PBEsol0 run on ordered In0.625Al0.375As [Cm], neutral In monovacancy (site 2 of 5), supercell size: 32 atoms (remark: doubtful: the moment doesn't fit the electron count, so bands are partly filled on this k-mesh) finished: calculated widest gap near the Fermi level = 0.395 eV, calculated gap between filled and empty levels = 0.000 eV, net spin moment of the cell = 1.5 μB, largest spin moment on one atom = 0.371 μB
r2SCAN+D3(BJ)-ATM+SOC run on Cu2HgGeSSe3 [Cm] (remark: doubtful: it includes the strain energy of another functional's geometry) finished: energy of formation = -0.33 eV per atom